Calculated properties

According to transition-state theory on optB88-vdW//r2SCAN+rVV10, the reaction Mo(C6H6)2 → C12H11Mo* + H* (by C-H scission) at a full inhibitor layer of aniline (bound by aniline → C6H6N* + ½ H2; 2.0 per nm²) on clean W(110) surface (1.48 nm² cell, gas at 10 Pa) (remark: not checked against measurements; a spectator ligand has slipped on or left its metal; a structure isn't fully relaxed; an unconfirmed saddle; other bonds change too; with estimated vibrations) has a log10 of the fraction of impinging molecules that react at 250 °C of -8.0.

At the LDA on r2SCAN+rVV10 geometries level, a zero-bias MIM junction of FE Hf₀.₅Zr₀.₅O₂(111) (Pca2_1) with Ru(0001) on both sides (6 cation planes thick, ordered alloy, hcp Ru strained to fit the film, abrupt single-domain model, polarization counted from cubic fluorite, with 1/2 N added for each outermost cation at its top interface, polarized toward the top interface) (remark: the same calculation in HSE06 missed its lab check) shows an electron Schottky barrier height with polarization pointing away from the interface of 1.55 eV, an n-type SBH (polarization into the interface) of 1.83 eV, a p-type SBH (polarization away from the interface) of 2.42 eV and a hole Schottky barrier height with polarization pointing toward the interface of 2.15 eV.

At the HSE06 ΔSCF on r2SCAN geometries level, Sn on Si's site next to interstitial Li in α-quartz SiO2 (P3221) (charge +1, atom: Li with 4 O at 1.96 to 1.97 Å and 1 Si at 2.57 Å, part of the defect) (remark: such values missed their lab check, which had only other elements) shows a Li 1s XPS chemical shift vs. interstitial Li (q = +1) of -0.38 eV.

At the rev-vdW-DF2 level, the intralayer W interstitial in freestanding monolayer 2H-WS₂ under 4% biaxial tensile strain (remark: not checked against measurements) shows a formation enthalpy of the neutral defect with respect to bcc W of 4.14 eV, a neutral-state formation energy at the W-rich chemical potential limit of 4.14 eV and a neutral-state formation energy at the S-rich chemical potential limit of 6.49 eV.

According to PBEsol ΔSCF on r2SCAN+rVV10 geometries, an N atom (bonded to 3 H, and to Hf of the surface; donating an H bond to O) of intact adsorbed NH3 on bare (1̄11) surface of monoclinic HfO₂ (coverage 0.76 per nm²) (remark: not checked against measurements) has a N 1s core-level shift with respect to N bound to 3 H atoms in gaseous NH₃ of 0.10 eV.

At the rev-vdW-DF2//r2SCAN+rVV10 level, the reaction F(g) → F(surface) on Al(100) slab, initially bare, with F surface coverage of 6.3 atoms per square nanometre (1.27 nm² cell) (remark: r2SCAN+rVV10 missed its lab check; a rebuilt layer, which a real surface needn't reach) shows a mean reaction energy between zero coverage and this coverage of -5.70 eV.

At the rev-vdW-DF2 level, the reaction Ta(N(CH3)2)2(NH2)* → Ta(N(CH3)2)(NH2)* + N(CH3)2* on N-terminated ε-TaN(10-11) shows a Ta-N separation at the saddle point for the dissociating bond of 2.80 angstrom, an imaginary frequency of the transition state (magnitude, rigid slab) of 125 cm⁻¹, a q_ads(TS), net Bader charge of 0.26 e and a zero-point vibrational energy correction to the forward reaction barrier of -0.01 eV.

At the a mean-field microkinetic model on optB88-vdW//rev-vdW-DF2 (worse than guessing on published processes) level, thermal atomic layer deposition of rhodium from [Rh(C₂H₄)₂(acac)] and N₂H₄ on the Rh(111) surface (doses: 10 Pa for 2 s then 100 Pa for 10 s, with 5 s purges, acac: acetylacetonate) (remark: this model missed its lab check; the model has no sink for the precursor's carbon, so any that stays limits growth; self-limited growth, with solid C favoured) shows a net number of Rh atoms deposited per unit area per cycle at 200 °C of 0.55 atoms/nm².

At the r2SCAN+rVV10 level, a freestanding (100)-oriented Hf₀.₅Zr₀.₅O₂ thin film 8 cation layers thick, cut from the ferroelectric orthorhombic Pca2_1 phase (polar axis c, Hf and Zr in alternate planes, with 2 H2O taken up on each face per 26 Å² cell) (remark: not checked against measurements) shows a polar displacement at the film center normalized to the bulk value (along the bulk polar direction) of 98 %, a size of the in-plane polar shift between the cation and anion sublattices in the middle of the film of 0.282 angstrom and a polar cation shift u_⊥ w.r.t. anions (film center, toward the + face) of 0.006 angstrom.

According to r2SCAN with spin–orbit coupling + Boltzmann transport with a constant mean free path, LaPt (Cmcm) (r2SCAN structure, axes a < c < b) (remark: the same calculation in r2SCAN missed its lab check) has an ordinary Hall coefficient R_0 at 295 K in a weak field parallel to a (negative for electron-like carriers) of -0.879 ×10⁻¹⁰ m³/C, an ordinary low-field Hall coefficient R_H for B ∥ b at 295 K (negative for electrons) of -1.12 ×10⁻¹⁰ m³/C, a R_H (ordinary, B → 0, B ∥ c, T = 295 K, negative if electron-like) of -0.730 ×10⁻¹⁰ m³/C and an orientation-averaged normal Hall coefficient at 295 K (low field, negative for n-type conduction) of -0.911 ×10⁻¹⁰ m³/C.

According to r2SCAN+rVV10//rev-vdW-DF2, HCO on Al-terminated Al₃Ti(110) (remark: the same calculation in rev-vdW-DF2 missed its lab check) has a ΔE_f (vs. CH₄(g), H₂O(g), H₂(g)) of 1.55 eV.

At the HSE06 on r2SCAN+rVV10 geometries level, O-deficient, La-doped monoclinic Hf₀.₅Zr₀.₅O₂ (P21/c), 12.5% of cation sites holding La and 3.12% of O sites empty for charge neutrality (stress-free, one quasi-random Hf14Zr14La4O62 cell) (remark: not checked against measurements) shows a top of the occupied states relative to that of the polar Pca2_1 phase, anion-aligned of 0.00 eV and a ΔE_C relative to the polar Pca21 phase (aligned at the anions) of -0.20 eV.